Calculated properties

formula & case & theory & remark & log10 of the reverse rate coefficient in s⁻¹ per surface site at 300 °C, for unit coverages of the reacting species \\
\hline
Si$_2$H$_6$* → 2 SiH$_3$* on acac-precovered Ru(0001) (2.5 acac/nm²) & 1.59 nm² cell, acac: acetylacetonate & harmonic transition-state theory on RPBE//rev-vdW-DF2 & - & 11.5 \\
reaction Rh(MeCp)(chd)* → Rh(cyclo[C(CH2)CHCHCHCH])(chd)* + H* on Rh(111) & chd: 1,3-cyclohexadiene & harmonic transition-state theory on r²SCAN+rVV10//rev-vdW-DF2 & the same calculation in rev-vdW-DF2 missed its lab check on barriers; an adsorbate's ring lies on the surface, and has nearly left its metal; the slab's lower magnetic state isn't used & -10.4 \\
the reaction Ir(cod)(Cp)* → Ir(cyclo[CCHCHCHCH])(cod)* + H* on Ir(100) & cod: 1,5-cyclooctadiene & harmonic transition-state theory on RPBE//rev-vdW-DF2 & an adsorbate's ring lies on the surface, and has nearly left its metal & -14.1 \\
HCOOH* → CHOH* + O* on Mo(321) precovered with 3.6 N(CH$_3$)$_2$/nm² & 1.11 nm² cell & harmonic transition-state theory on optB88-vdW//rev-vdW-DF2 & the same calculation in rev-vdW-DF2 missed its lab check on clean surfaces' barriers; an adsorbed state may be short-lived & 0.3 \\
reaction Al(CH$_3$)$_3$* → Al(CH$_3$)$_2$* + CH$_3$* on Al-terminated θ-CuAl$_2$(001) precovered with 2.2 dmap per nm² & 1.83 nm² cell, dmap: 1-dimethylamino-2-propoxide & harmonic transition-state theory on r²SCAN+rVV10//rev-vdW-DF2 & the same calculation in rev-vdW-DF2 missed its lab check on clean surfaces' barriers; the surface itself rearranges; the layer rearranges into a higher form than its reference, and a lower one may exist; getting through the layer probably has a higher barrier & 9.1 \\
decomposition of SiH$_2$Cl$_2$* to SiHCl$_2$* + H* over Ni/Si-terminated NiSi(111) in the presence of coadsorbed CO (8.6 nm⁻²) & 1.16 nm² cell & harmonic transition-state theory on rev-vdW-DF2 & this method missed its lab check on clean surfaces' barriers; the layer rearranges into a higher form than its reference, and a lower one may exist; the surface itself rearranges; the barrier may be too high, as the path starts above the reactants' lowest state & 0.0 \\